First-principles data

formula, space group, theory, result
rhombohedral Zn₄TeSe₃, No. 160, "the study of doping limits (r2SCAN+rVV10, against HSE06's band edges)", CBM energy minus n-type Fermi-level pinning energy -0.09 eV; p-type Fermi-level pinning energy above the valence-band maximum -0.86 eV
Sr3BiN, Pm-3m, "the study of doping limits (r2SCAN+rVV10, against HSE06's band edges)", "CBM energy minus n-type Fermi-level pinning energy -0.93 eV; p-type Fermi-level pinning energy above the valence-band maximum 0.05 eV; higher of the two doping limits, each measured into the gap from its band edge 0.05 eV"